We ran DFT (PBE) on PtSi2C2Sn (space group Imm2) (+1% uniaxial strain along [100]) (remark: doubtful) and found that its density of states within about 0.2 eV of the Fermi level is 0.152 states/eV per atom.
When LiPdGa2 (space group Fm-3m) (+2.4% biaxial strain in the (001) plane) is calculated with r2SCAN meta-GGA, the density of states within about 0.2 eV of the Fermi level is 0.225 states/eV per atom, the mean Fermi velocity is 10.71 10⁵ m/s, the energy relative to the unstrained cell is 3.742 meV/atom and the mean in-plane stress, positive in tension is 1.733 GPa.
We ran r2SCAN meta-GGA on Cl6NbZr (space group Fm-3m) and found that its density of states within about 0.2 eV of the Fermi level is 0.647 states/eV per atom.
We ran PBEsol+D3 on BaPb (space group Cmcm) (+1.6% equibiaxial strain in (001)) and found that its density of states within about 0.2 eV of the Fermi level is 0.448 states/eV per atom.
We ran DFT (PBE) on an isolated sheet of MnPTe3 and found that its density of states within about 0.2 eV of the Fermi level is 0.447 states/eV per atom, its spin polarisation near the Fermi level is 54.39 %, its mean in-plane Young's modulus of the sheet is 36.75 N/m and its largest spin moment on one atom is 3.920 μB.
We ran AM05 on Co2RhTa (space group P4/mmm) (-0.75% equibiaxial strain in (100)) and found that its density of states within about 0.2 eV of the Fermi level is 0.849 states/eV per atom and its mean Fermi velocity is 3.058 10⁵ m/s.
When NbSi4TiW2 (space group Pmm2) is calculated with revTPSS, the density of states within about 0.2 eV of the Fermi level is 0.458 states/eV per atom.
When Ge2IrPt (space group Pmn21) (+0.8% equibiaxial strain in (001)) is calculated with DFT (PBEsol), the density of states within about 0.2 eV of the Fermi level is 0.155 states/eV per atom, the energy relative to the unstrained cell is 1.829 meV/atom and the mean in-plane stress, positive in tension is 2.395 GPa.